{"compound": "LaNiRuSi2", "space_group": "I-4m2", "system": "(001) surface, ending in half a plane of La over Si", "method": "r2SCAN", "tensile surface stress averaged over directions [N/m]": 1.1}